compound; symmetry; functional; result
Sr3Zr2O7; I4/mmm; hybrid DFT (HSE06); "calculated direct band gap 5.03 eV; calculated band gap in the presence of spin-orbit coupling 4.75 eV"
BaPoO3; Pnma; DFT (r2SCAN); "mass density 7.72 g/cm³; formation energy ΔE_cp relative to the most competing phases -31 meV atom⁻¹; cohesive energy E_c 4.50 eV per atom"
NaAlGe2P4; Pc; hybrid DFT (HSE06); "calculated direct band gap 1.74 eV; calculated band gap in the presence of spin-orbit coupling 1.72 eV"
Hg3Zr2Ti3Br10; Cm; rev-vdW-DF2; V/N 28.8 Å³ per atom
Ba2Ir9Al9; P4/nmm; r2SCAN+rVV10; V/N 18.0 Å³ per atom
Sn2Nb2O7; I-42d; DFT (r2SCAN); net magnetization 0.00 μB per atom
PdTi7Ge16O48; P2; hybrid DFT (HSE06); net magnetization 0.00 μB per atom
Sc3RhO6; R-3; DFT (r2SCAN); "mass density 4.77 g/cm³; formation energy ΔE_cp relative to the most competing phases 5 meV atom⁻¹; cohesive energy E_c 6.57 eV per atom"